Calculated properties

Within r2SCAN, an ordered alloy with germanium at a site fraction x = 1/16 on the silicon sublattice of Si (#227) (neutral Si$_{15}$Ge supercell, space group F$\bar{4}$3m, (111)[11$\bar{2}$] shear, all other stress components relaxed) is found to have a volumetric strain at a shear strain of 35% of -4.5 %, a volumetric strain at a shear strain of 38.5% of -5.5 %, a volumetric strain at a shear strain of 42% of -6.4 % and a volumetric strain at a shear strain of 45.5% of -7.7 %.